First-principles data

GGA-PBEsol gives orthorhombic CsTlP2S6(100) surface in Imm2, #44 (14.2 Å thick film) an E_vac − E_CBM of 4.01 eV.

DFT-LDA predicts that the (010) surface of InGaAlBSb4 in Cm (6.4 Å film) has an E_vac − E_CBM of 4.95 eV.